DFT results

Crystal	Space group	System	Functional	Result
CrPS4 (chromium thiophosphate)	-	2D form	HSE06 hybrid DFT	electron affinity 4.26 eV
ordered Si0.5Ge0.5 (110)	Imm2	3.4-Å-thick slab passivated with hydrogen	r2SCAN meta-GGA	ionization potential 5.07 eV